First-principles data

r2SCAN+rVV10 run on melt-quenched amorphous (Y2O3)0.62(Nb2O5)0.38 (remark: a learned potential made the glass) finished: density (d) = 5.144 g/cc, elastic modulus (E) = 105.991 GPa, average cation CN = 6.373, average bond length = 2.197 angstrom, formation energy E_f = -3.486 eV/atom